DFT results

Q: What does PBEsol give for monoclinic Ga3InPAs3 (#6) (uniaxial strain ∥ [010]: -0.75%)?
A: The energy relative to the unstrained cell is 0.463 meV/atom and the uniaxial stress, positive in tension is -0.785 GPa.

Task: estimate the rev-vdW-DF2 result for rhombohedral SnPbCTe (#160) (uniaxial strain ∥ [11-20]: +1%) (remark: doubtful).
Answer: energy relative to the unstrained cell 0.167 meV/atom

Q: What does PBE+D3(BJ) give for rhombohedral Bi4S3Te3 (#160) (ε_biax = +1% in the (0001) plane)?
A: The energy relative to the unstrained cell is 1.410 meV/atom and the mean in-plane stress, positive in tension is 0.779 GPa.

Q: What does GFN1-xTB (tight binding) give for cubic GaAl3P4 (#215) (ε_biax = -1.6% in the (111) plane)?
A: The energy relative to the unstrained cell is 5.360 meV/atom and the mean in-plane stress, positive in tension is -2.599 GPa.